Calculations on the band of the O-H stretch of hydrogen-bonded OH bonded to Si and Ta (one mode per cell) at the reacting site before the step Ta-O-H* + HfCl4 → Ta-O-HfCl3* + HCl (earlier: TaCl5 binds at O-H and loses Cl as HCl, then H2O replaces the grafted group's Cl with OH, releasing HCl (four times)) on α-cristobalite SiO$_2$(101) slab bearing 4.9 single silanols (≡Si-OH) per square nanometer of surface (1.6 nm² cell) with r2SCAN+rVV10 yield a mean length of the stretching bonds of 0.969 Å, a Cartesian force constant between the bond's two atoms (along the bond) of 45.8 eV/Å² and a hydrogen-bond length from H to O of 2.04 Å.